According to HSE06-D3(BJ)//r2SCAN+rVV10, the etch step (*O)SiF2(CH3) + HF(g) + H2O(g) → *OH + H2O(g) + SiF3(CH3)(g) (HF breaking the last Si-O back bond, with H2O as the proton's relay) on hydroxylated α-cristobalite SiO2(101) (4.9 OH/nm², single silanols) (cell area 1.63 nm²) has a lowest unoccupied level of the slab (after the step, with any gaseous product gone, relative to vacuum) of -1.39 eV. According to r2SCAN on r2SCAN+rVV10 geometries, a C atom (bonded to 2 F and C) of intact adsorbed hexafluorobutadiene on clean (0001) surface of β-Si3N4 (0.67 nm⁻² coverage) (remark: the surface is metastable, as it has a lower form; at best metastable, as a reacted form is lower; less sure, as electrons probably drifted into a level that the hole pulls down) has a Bader charge of C (with the core hole, counting its charge) of 0.32 e and an adsorbate's gain of Bader electrons with the core hole (which overstates the charge transfer) of 0.32. At the r²SCAN level, a substitutional platinum impurity (Pt_Ge) in Ge (energetically preferred configuration in each charge state) shows a relaxation volume (charge +1, Fermi level at the valence band top) of -0.2 Å³, a relaxation volume (charge +1, Fermi level at the conduction band bottom) of 7.3 Å³, a slope of the formation energy with tensile biaxial strain in the (001) plane (charge +1, Fermi level at the valence band top, minimum over orientations) of -33 meV/%, a slope of the formation energy with tensile biaxial strain in the (001) plane (charge +1, Fermi level at the valence band top, maximum over orientations) of 45 meV/%, a slope of the formation energy with tensile strain under uniaxial stress along [110] (charge +1, Fermi level at the valence band top, minimum over orientations) of -49 meV/% and a slope of the formation energy with tensile strain under uniaxial stress along [110] (charge +1, Fermi level at the valence band top, maximum over orientations) of 22 meV/%. At the LAK on r2SCAN geometries level, an O atom (bonded to 4 Zn; 3.33 Å from the defect) at an O vacancy with one H 2.6 Å away (charge +1; as H on metal; the missing O was bonded to 1 In and 3 Zn; the metals nearest to the vacant site are Zn at 2.4 Å, Zn at 2.6 Å, Zn at 2.7 Å, In at 2.9 Å and Zn at 3.1 Å) in a-In-Zn-O (cation ratio In:Zn = 1:5) (remark: such values missed their lab check; a learned potential made the glass; includes a lasting rearrangement of the glass) shows a quadrupole coupling C_Q of ¹⁷O of -2.46 MHz. According to PBE0-D3(BJ) on r2SCAN+rVV10 geometries, one Kr atom in a-GeSe2 (at one supercell's bottleneck, with a closest Kr–Se contact of 3.14 Å and its centre 2.23 Å from the nearest atom of the empty host) (remark: not checked against measurements; a learned potential made the glass; counted from a lower form of the glass) has a barrier to diffusion (highest point of the easiest path through the glass, relative to the lowest site) of 1.29 eV. At the r2SCAN+rVV10 level, a missing O atom near the interface of Al2O3 on In0.5Ga0.5As(001) terminated by cations (5.8 Å into the amorphous Al2O3 from interface 1, the upper cation-terminated (001) face of In0.5Ga0.5As against Al2O3, total charge 0, reaction: the O vacancy + H2 → 2 H on its cations) (remark: one path at one site in one model; the H2 is bound to the site; not checked against measurements) shows an energy of the initial state relative to the neutral site alone and H2 in the gas of 0.83 eV, an energy of the transition state relative to the neutral site alone and H2 in the gas of 0.87 eV and an energy of the final state relative to the neutral site alone and H2 in the gas of -1.11 eV. According to HSE06 + one-dimensional multiphonon theory, Sn on In's site next to a vacancy of In in bixbyite In2O3 (Ia-3) (on the In site with 6 O neighbours at a mean 2.18 Å and the In site with 6 O neighbours at a mean 2.19 Å, net spin 1 μB at charge -1 and 0 μB at charge -2, in a metastable form at charge -2) (remark: one charge is never the lowest (negative U); such values missed their lab check badly, and real capture can be far faster) has a direct multiphonon capture cross-section at 300 K (electron capture at charge -1) of 5.7e-17 cm², a direct multiphonon capture cross-section at 150 K (electron capture at charge -1) of 2.7e-17 cm², a direct multiphonon capture cross-section at 450 K (electron capture at charge -1) of 7.1e-17 cm², a direct multiphonon capture coefficient at 300 K (electron capture at charge -1) of 1.4e-09 cm³/s and an activation energy of the capture cross-section near 300 K (electron capture at charge -1) of 0.02 eV. At the HSE06 on r2SCAN geometries level, a Ga atom (bonded to 5 O; 2.56 Å from the defect) at interstitial H (charge -1; as a hydroxyl; nearest metals Ga at 2.4 Å, Ga at 2.6 Å, Zn at 2.7 Å, Ga at 2.8 Å and In at 3.0 Å) in amorphous In-Ga-Zn oxide (In:Ga:Zn = 1:4:1) (remark: such values missed their lab check; a learned potential made the glass; it may ionize in a larger cell; metals trap two of the electrons, and in HSE06 such forms are almost never as stable as charge +1) shows a quadrupole coupling C_Q of ⁷¹Ga of 14.8 MHz. At the HSE06 on r2SCAN geometries level, a Zn atom (neighbours O at 1.94, 2.02, 2.05 and 2.23 Å; H at 1.66 Å; nearest metal In at 2.90 Å; 1.66 Å from the defect) at an O vacancy holding two H (charge 0; as two H on metals; the missing O was bonded to 2 In and 1 Zn; nearest metals Zn at 1.8 Å, In at 1.9 Å, In at 2.4 Å, In at 3.1 Å and Zn at 3.6 Å) in amorphous In-Zn oxide (In:Zn = 1:2) (remark: such values missed their lab check; a learned potential made the glass) shows a quadrupole coupling C_Q of ⁶⁷Zn of -8.3 MHz and a field-gradient asymmetry η of 0.69. According to PBEsol on HSE06 geometries, silicon-site aluminum neighboring silicon-site magnesium (Al_Si–Mg_Si) in 4H-SiC (#186) (4H polytype, charge 0, spin 3/2, on the hexagonal site of Si and the quasi-cubic site of Si, about Cs symmetry, nucleus: C with 3 Si at 1.85 Å and 1 Al at 1.99 Å, 3.03 Å from the atom with the most spin) has an isotropic ¹³C hyperfine coupling a of 4.42 MHz, an axial ¹³C hyperfine coupling b (A∥ = a + 2b) of 2.66 MHz and a net spin on the atom (in its Voronoi cell) of 0.085 electrons. At the PBEsol level, the band of the bend of OH bonded to Ga and In (the higher in wavenumber of 2 such; one mode per cell) at the reacting site after the step O-Si(SiCl3)Cl2* + H2O → O-Si(SiCl3)Cl(OH)* + HCl (earlier: Si2Cl6 binds at O-H and loses Cl as HCl; SiCl3 = trichlorosilyl) on amorphous InGaZnO4 with 6.9 OH per nm² (1.2 nm² cell) (remark: such values missed their lab check in r2SCAN+rVV10; one small patch, and a learned potential made the glass; another conformer than in r2SCAN+rVV10; the product may have lower forms) shows a harmonic wavenumber of 984 cm-1. At the RPBE//r2SCAN+rVV10 level, the removal of one surface atom as GeO(g) on Si0.5Ge0.5(100)-(2×1), with one Cl on each dimer atom, after adsorbing 13.1 O per nm² (1.23 nm² cell) (remark: not checked against measurements; a rebuilt layer, which a real surface needn't reach; an upper bound; one random arrangement of the alloy) shows a removal energy (at the easiest site found, with any ligands taken from the surface) of 1.75 eV. According to HISS, gallium-site rhodium (Rh_Ga) in CuAu-type InGaAs2 (total magnetic moment 1 μB for q = +1 and 2 μB for q = 0) (remark: the spin is unsure; such values missed their lab check) has an effective phonon energy (charge +1, along the +1/0 configuration coordinate) of 13 meV, a relaxation energy (charge 0, from the geometry of charge +1) of 0.18 eV, a Huang Rhys factor (charge 0, from the geometry of charge +1) of 12, an effective phonon energy (charge 0, along the +1/0 configuration coordinate) of 14 meV and an emission width at 0 K (electron capture at charge +1) of 0.12 eV. According to HSE06, interstitial Pt in stibnite Sb2S3 (Pnma) (remark: a lower state may be missing; spin-orbit coupling matters here, and is left out; less sure for a partly filled d or f shell; this method missed its lab check) has a transition level above valence band (+4/+2) of 0.68 eV, a transition level below conduction band (+4/+2) of 1.16 eV, a transition level above valence band (+2/0) of 0.70 eV, a transition level below conduction band (+2/0) of 1.14 eV, a transition level above valence band (0/-2) of 1.16 eV and a transition level below conduction band (0/-2) of 0.68 eV. At the r²SCAN level, a substitutional sulfur impurity neighboring a fluorine interstitial (S_Si–F_i) in Si (charge 0, C1 but nearly Cs symmetry, atom: the defect's S, with 3 Si and 1 F as neighbours) (remark: a nearby empty level may soften the modes too much) shows an on-site force constant (stiffest axis, with all other atoms held) of 8.85 eV/Å², an on-site force constant (middle axis, with all other atoms held) of 8.40 eV/Å² and an on-site force constant (softest axis, with all other atoms held) of 7.31 eV/Å². According to HISS, an O vacancy near the interface of SiO2 on Si(111) (2.2 Å into the amorphous SiO2 from interface 2, at a site bonded to 2 Si) (remark: one site in one model; the carrier is trapped on other atoms nearby; its rebonding leaves an atom further out short of a bond; the same calculation in HSE06 missed its lab check) has an effective correlation energy U (charge +1) of -0.85 eV. At the ωB97X-D3(BJ) level, the gas-phase reaction Ru(tmm)(CO)2 + C6H5OH → RuH(OC6H5)(tmm)(CO)2 (second reactant: a molecular model of a phenolic hydroxyl; surface modeled: an oxidised carbon mask, or a resist; tmm: trimethylenemethane) (remark: a species has a lower, rearranged form; a species is a high-lying triplet, not what would really form) shows a H-O distance (broken bond, in the product) of 2.79 Å, a H-O Mayer bond order (broken bond, in the product) of 0.00, a Ru-H distance (new bond in the product) of 1.56 Å, a Ru-H Mayer bond order (new bond in the product) of 0.87, a Ru-O distance (new bond in the product) of 2.01 Å and a Ru-O Mayer bond order (new bond in the product) of 0.54. At the DD-PBE0 level, H_O in a-InSnO (In:Sn = 5:1) (remark: a learned potential made the glass; not checked against measurements) shows a standard deviation over sites of the reaction energy per H of filling the vacancy from H2 gas (charge 0 when empty and +1 when filled, Fermi level at the conduction band minimum) of 0.88 eV and a standard deviation over sites of the reaction energy per H of filling the vacancy from H2 gas (charge +2 when empty and +1 when filled, Fermi level at the conduction band minimum) of 0.43 eV. According to r2SCAN+rVV10//rev-vdW-DF2, the reaction SiI3* → SiI2* + I* on Si-terminated hexagonal MoSi2(10-11) (remark: the same calculation in rev-vdW-DF2 missed its lab check; the surface itself rearranges; an adsorbate has partly split; further bonds break past the saddle) has an activation barrier from the adsorbed reactant of 0.09 eV. According to r2SCAN with semicore states, an O atom (bonded to 2 Ga and 1 Zn at 1.87 to 1.97 Å) in a-Ga-Zn-O (cation ratio Ga:Zn = 1:1) (pristine, quenched model 5) (remark: such values missed their lab check; a learned potential made the glass) has a quadrupole coupling C_Q of ¹⁷O of 5.33 MHz. At the ωB97X-D3(BJ) level, the gas-phase protolysis Ti(N(CH3)2)3Cp + N2H4 → Ti(N(CH3)2)3(NH2NH) + CpH shows a Ti-N distance (new bond in the first product) of 1.92 Å, a Ti-N Mayer bond order (new bond in the first product) of 1.14, a Hirshfeld charge on the Ti in the first product of 0.48 e, a H-C distance (new bond in the second product) of 1.11 Å and a H-C Mayer bond order (new bond in the second product) of 0.92. According to HSE06, indium-site rhenium (Re_In) in InP (total magnetic moment 2 μB for q = +2 and 1 μB for q = +1) (remark: from an extrapolated curve; such barriers missed their lab check, and real ones can be far lower) has a classical capture barrier from the configuration-coordinate curves (electron capture at charge +2) of 2.02 eV. At the r²SCAN level, interstitial hydrogen in amorphous indium tin zinc oxide (In:Sn:Zn = 4:1:1) (total charge -1, r(H–Zn) = 1.59 Å, r(H–In) = 2.11 and 2.33 Å, r_min(H···O) = 2.29 Å) (remark: a learned potential made the glass; this method's wavenumbers just missed their lab check) shows a highest harmonic wavenumber of H of 1738 cm-1 and a Bader charge of H of -0.43 e. At the r2SCAN on r2SCAN+rVV10 geometries level, a Hf atom (bonded to 4 I, and to 2 O of the surface) of intact adsorbed HfI4 on pristine (-111) facet of m-ZrO2 (0.75 nm⁻² coverage) shows a Bader charge of Hf (ground state) of 2.26 e, a Bader charge of Hf (with the core hole, counting its charge) of 2.12 e and an adsorbate's gain of Bader electrons with the core hole (which overstates the charge transfer) of 0.38.